Calculated properties

crystal  system  method  remark  formation energy of a Cu vacancy, E_f^vac [eV]  formation energy of the Cu self-interstitial atom (SIA) [eV]
Cu self-diffusion along the coincidence interface of Cu(001) with TiN(001)  matched at 13:9 surface cells, rotated by 33.7°, TiN strained by 1.5% and 1.5%  DFT (r2SCAN)  this method missed its lab check; an idealized interface  0.25  0.45
Cu self-diffusion along the Σ11 (332)[1-10] symmetric tilt grain boundary in fcc Cu  -  RPBE  the same calculation in r2SCAN missed its lab check  0.52  0.68